Calculated properties

Formula, Case, Method, Remark, Harmonic O-H stretch wavenumber [cm-1], O-H bond length [Å], Bader charge of H [e]
interstitial H in amorphous In-Ga-Zn oxide (In:Ga:Zn = 2:2:1), "charge +1, as a hydroxyl whose O is bonded to Ga at 1.89 Å, Zn at 1.99 Å, with the next O 1.79 Å from H", DFT (r2SCAN), a learned potential made the glass; this method's wavenumbers just missed their lab check, 3160, 0.997, 0.62